We ran r²SCAN with semicore states on an O atom (bonded to 3 In and 1 Zn at 1.92 to 2.37 Å) in low-density non-crystalline InGaZnO4 (mass density 5.53 g/cm³) (defect-free, quenched sample 7) (remark: such values missed their lab check; a learned potential made the glass) and found that its C_Q (e²qQ/h) of ¹⁷O is -2.64 MHz.

We ran GGA-PBEsol on the band of the O-H stretch of OH bonded to Hf and Si (one mode per cell) at the reacting site before the step O-H* + (O)2HfCl2* → (O)3HfCl* + HCl (earlier: HfCl4 binds at O-H and loses Cl as HCl, then the grafted group loses Cl as HCl to another O-H) on a-SiO2 surface at a coverage of 4.1 OH/nm² (1.5 nm² cell) (remark: not checked against measurements; one small patch, and a learned potential made the glass; rough, from few k-points) and found that its I_IR per cell (in-plane, x + y) is 69 km/mol.